Calculated properties

Calculations on a (1 1 0) slab of Ag1 Pd1 Zn2 (space group Fm$\bar{3}$m) (8.7 Å film) with r²SCAN+D3(BJ) yield a calculated band-gap energy of 0.00 eV.
With HSE06, we obtain for a (1 0 1) slab of Au3 Bi1 Mg2 (space group P4/mmm) (15.8 Å film) a calculated band-gap energy of 0.00 eV.
With HSE06, we obtain for As1 Pd1 Y1 (space group Pnma) a calculated band-gap energy of 0.00 eV.
With HISS, we obtain for a (1 0 1) slab of Ga2 Mo1 Nb2 (space group P4/mbm) (7.8 Å film) a calculated band-gap energy of 0.00 eV.
Calculations on Al2 As2 Ga3 Sb3 (space group I$\bar{4}$m2) with HSE06 yield a calculated band-gap energy of 0.95 eV.
Calculations on Cr1 Hf1 Si2 Ti1 (space group Cmmm) with PBEsol yield a calculated band-gap energy of 0.00 eV.
With r²SCAN+SOC, we obtain for Au1 Cl6 Cs2 Cu1 (space group I4/mmm) a calculated band-gap energy of 0.53 eV.
Calculations on a (0 1 0) slab of Cd5 Hg1 O6 (space group C2/m) (15.0 Å film) with LDA yield a calculated band-gap energy of 0.00 eV.